DFT results

Q: What does r2SCAN shifted to the HSE06 gap give for SrCrSeO6 (space group C2)?
A: The energy at which direct absorption first reaches 1 per micrometre is 2.88 eV, the calculated absorption edge offset above E$_{g}$ is 0.00 eV, the energy at which direct absorption first reaches 10 per micrometre is 4.23 eV, the direct contribution to the absorption coefficient at 589 nm is 0.00 per μm and the ideal solar cell efficiency for a 0.5 μm thick absorber with direct absorption only is 4.6 %.

Q: What does r2SCAN shifted to the HSE06 gap give for Ba$_{5}$Dy$_{8}$O$_{21}$Zn$_{4}$ (space group I4/m, no. 87) (remark: 4f levels left out)?
A: The energy at which direct absorption first reaches 1 per micrometre is 5.41 eV, the calculated absorption edge offset above E$_{g}$ is 0.55 eV, the energy at which direct absorption first reaches 10 per micrometre is 5.96 eV, the direct contribution to the absorption coefficient at 589 nm is 0.00 per μm and the ideal solar cell efficiency for a 0.5 μm thick absorber with direct absorption only is 0.0 %.

Q: What does r2SCAN shifted to the HSE06 gap give for CsEuF$_{6}$Rb$_{2}$ (space group C2/m, no. 12)?
A: The energy at which direct absorption first reaches 1 per micrometre is 7.13 eV, the calculated absorption edge offset above E$_{g}$ is 1.91 eV, the energy at which direct absorption first reaches 10 per micrometre is 8.16 eV, the direct contribution to the absorption coefficient at 589 nm is 0.00 per μm and the ideal solar cell efficiency for a 0.5 μm thick absorber with direct absorption only is 0.0 %.

Task: estimate the r2SCAN+rVV10 shifted to the HSE06 gap result for C9H11ClN2O (space group P-1).
Answer: energy at which direct absorption first reaches 1 per micrometre 3.95 eV, calculated absorption edge offset above E$_{g}$ 0.28 eV, energy at which direct absorption first reaches 10 per micrometre 4.05 eV, direct contribution to the absorption coefficient at 589 nm 0.00 per μm and ideal solar cell efficiency for a 0.5 μm thick absorber with direct absorption only 0.2 %